* Pd5Ag3 in Cmmm, +1.6% uniaxial strain along [010]: HISS volume 16.0 A^3/atom